DFT results

BaBiS2F (100) surface (P4/nmm), 4.2 Å film by r²SCAN+SOC => electron affinity 4.36 eV
ZrTiSnS6, Sb substituting for S (site 1 of 2) in a sheet, 1 in 24 by TM (remark: doubtful) => work function 5.57 eV
Nb3W2Mo (110) surface (P4mm), 6.8 Å film by HSE12+SOC => work function 4.72 eV
plattnerite (plumbic oxide), (110)-oriented surface, 10.6 Å film by HSEsol => calculated smallest direct gap 0.881 eV
MgLi2SiSe2S2 (C2) by PBEsol => volume 21.3 Å³ per atom
yttrium orthoniobate (010) surface (P2/c), 10.8 Å film by MACE-MPA-0 (machine-learned potential) => surface energy 1.09 J/m²
Cs2Cd2AsBi (P4mm), V_As⁰, 24-atom cell, from the pure elements by PBEsol => formation energy 1.89 eV
ordered Mg0.5Zn0.5S (001) surface (Pnma), 6.9 Å film by r²SCAN+D3(BJ)-ATM => surface energy 0.53 J/m²
YAgS2 (100) surface (P2/m), 13.0 Å film by HSE06 => calculated smallest direct gap 3.102 eV
H2NiC2N4 (Pnnm), Ga_Ni, 1 in 4 by r2SCAN => net spin moment of the cell 5 μB, largest spin moment on one atom 1.502 μB
Cd5Se3Te2 (Imm2) by PBEsol => volume 30.5 Å³ per atom
rhombohedral lanthanum aluminium oxide (R-3c), Ru_Al, 1 in 8 by HSE06 => calculated gap between filled and empty levels 2.182 eV, net spin moment of the cell 1 μB, largest spin moment on one atom 0.812 μB
La3Pd5Si (C2/m), Ni_Pd (12-fold site), 1 in 20 by HSE06 => density of states within about 0.4 eV of the Fermi level 0.404 states/eV per atom
Mg3ZrAu2 (110) surface (Pmc21), 12.1 Å film by PBEsol => surface energy 1.33 J/m²
PtAu2 (P-3m1), neutral O interstitial, 27-atom cell, Pt-rich by PBEsol => formation energy 1.44 eV
Nb4Si4BiSb3 (I4mm) by PET-OMat-S (machine-learned potential) => formation energy -0.35 eV per atom